First-principles data

[HISS] Mg2RuCu in P4/mmm: calculated band gap = 0.00 eV
[rev-vdW-DF2] Hf₂SnSe₃Te₃ in P3m1: calculated band gap = 0.00 eV
[PBEsol] LuInSn₂ in P4/nmm, +4.5% shear strain between [110] and [001]: calculated band gap = 0.00 eV
[HSE06] Y₃RuSn₃Ge₂ in P6̄2m, +1.5% uniaxial strain along [1-100], other dimensions held: calculated band gap = 0.00 eV
[HSE06] TaV₂Rh₃Ni₆ in C2/m, +4.5% biaxial strain in the (100) plane, other dimensions held: calculated band gap = 0.00 eV
[SCAN] Ti₂N₂Se in P6₃/mmc: calculated band gap = 0.00 eV
[HSE06] CdSiP₂ chalcopyrite, -2.4% uniaxial strain along [110], other dimensions held: calculated band gap = 1.99 eV [experimental value: unstrained CdSiP2 (I-42d): band gap 2.25 eV]
[HSE06] NbMoAl₆ in P4/mmm, -4.5% uniaxial strain along [001], other dimensions held: calculated band gap = 0.00 eV
[OFR2] Ta₂Mo₅ in C2/m: calculated band gap = 0.00 eV
[HSE06] Hf₄BP₃ in Pm3̄m: calculated band gap = 0.00 eV
[HSE06] Mg2Zn2S3Te in R3m, on the lattice of Mg2Cd2S3Te: calculated band gap = 1.09 eV
[B1WC] Hg₂Zn₂STe₃ in R3m: calculated band gap = 0.39 eV